{"formula": "monoclinic hafnium oxide", "sg": "P2_1/c, no. 14", "case": "pair made of a Si-on-Hf substitution and a H interstitial defect, μ_tot(q = +1) = 0 μB, μ_tot(q = 0) = 1 μB", "xc": "DFT-HSE06", "remark": "one charge is never the lowest (negative U); the host also self-traps holes; such energies were too low in their lab check", "classical (Franck-Condon) emission energy for radiative hole capture at charge 0 [eV]": 1.60}
{"formula": "amorphous Ga-Zn oxide (Ga:Zn = 1:2)", "case": "O atom (bonded to 1 Ga and 2 Zn; 3.19 Å from the defect) at interstitial H (charge +1; as a hydroxyl; nearest metals Ga at 2.2 Å, Ga at 2.4 Å, Zn at 2.5 Å, Zn at 2.7 Å and Zn at 2.9 Å)", "xc": "DFT-r2SCAN", "remark": "such values missed their lab check; a learned potential made the glass", "¹⁷O QCC (C_Q) [MHz]": 4.08, "electric-field-gradient (EFG) asymmetry η": 0.36}
{"formula": "amorphous Ga-Zn oxide (Ga:Zn = 2:1)", "case": "Zn atom (bonded to 4 O at 1.84 to 2.07 Å), defect-free, quenched sample 5", "xc": "DFT-r2SCAN", "remark": "such values missed their lab check; a learned potential made the glass", "⁶⁷Zn quadrupole coupling C_Q (eQV_zz/h) [MHz]": -30.6, "electric-field-gradient (EFG) asymmetry η": 0.29}
{"formula": "Hf0.75Zr0.25O2:Ge (Pca2₁, Ge on 6.25% of cation sites)", "case": "zero stress, single Hf23Zr7Ge2O64 SQS, homogeneous polarization switching via the tetragonal phase", "xc": "HSE06 on r²SCAN+rVV10 geometries", "calculated E_gap (at the transition state) [eV]": 5.82}
{"formula": "the reaction CH2CHC* → CHCHC* + H* on Al/Cu-terminated η2-CuAl(001) (axes b < c < a)", "xc": "rev-vdW-DF2", "d(C–H) at the transition state for the bond being cleaved [Å]": 1.67, "magnitude of the imaginary frequency at the transition state in the rigid-slab approximation [cm⁻¹]": 1031, "transition-state net Bader charge of the adsorbate [e]": -2.22, "ZPE difference between transition state and initial state [eV]": -0.17}
{"formula": "α-gallium nitride", "case": "pair made of a Fe-on-Ga substitution and a Zn-on-Ga substitution, charge 0, spin 2, about C1 symmetry, nucleus: Fe with 4 N at 1.87 to 1.95 Å, part of the defect and with the most spin", "xc": "DFT-HSE06", "spin-up minus spin-down electron count in the atom's Voronoi cell [electrons]": 3.837, "l = 0 projected spin population in the atom's PAW sphere [electrons]": 0.019, "spin-up minus spin-down p occupation in the atom's PAW sphere [electrons]": 0.072, "d contribution to the site's PAW-sphere spin magnetisation [electrons]": 3.661}
{"formula": "cubic yttrium oxide", "sg": "Ia-3, no. 206", "case": "Ni-on-Y substitution, at the Y site with 6 O neighbors (average distance 2.28 Å), spin moment 1 μB in the -2 charge state and 0 μB in the -3 charge state, with the -3 charge state in a metastable structure", "xc": "DD-r²SCAN", "remark": "it has rearranged away from the named sites; such values missed their lab check", "vertical excitation energy from the defect level to the CBM, initial charge state -3 [eV]": 1.66}
{"formula": "gallium arsenide", "sg": "F-43m, no. 216", "case": "Mn on Ga's site at the As core of the perfect 60° dislocation, Burgers vector 1/2⟨110⟩, line along ⟨110⟩, glide plane (111), core structure: glide set, with a 5/7 ring and a single period, one defect per 16.0 Å of line", "xc": "DFT-r2SCAN", "dNN(Mn) at the dislocation core, q = -1 [Å]": 2.54, "Löwdin atomic charge of Mn at the dislocation core (defect charge state -1) [e]": 1.10, "Hirshfeld moment on the Mn atom at the dislocation core (q = -1) [μ_B]": 4.49, "separation between the most favourable binding site and the centre of the dislocation core in charge state -1 [Å]": 3.8, "percentage excess in Voronoi volume, in the pristine core, at its preferred site in charge state -1 [%]": 10.9}